DFT results

Compound & Case & Functional & Al-P Wiberg bond order (bond to the leaving group) & Intrinsic atomic orbital charge on the central Al [e] & Intrinsic atomic orbital charge on the leaving P [e] \\
\hline
INT3 species formed when aqueous H3PO4 cleaves the Al-P bond of the AlP cluster model AlCl2(H2O)-PH2 & 3 further explicit waters, etchant at 1 mol/L, a path on which the metal first binds the new group; at this point: with the bond whole and a new group other than water on the metal & ωB97M-V/SMD//B3LYP-D4 & 0.48 & 1.09 & 0.23 \\